tetragonal BaAuAlSn2 (I4mm, No. 107)
functional: r2SCAN meta-GGA
Ba 5p orbital occupancy per atom: 6.0
occupied Ba 5p band center relative to the Fermi level: -13.81 eV
Au 5d orbital occupancy per atom: 9.6
occupied Au 5d band center relative to the Fermi level: -4.99 eV
Al 3p orbital occupancy per atom: 2.4
occupied Al 3p band center relative to the Fermi level: -3.29 eV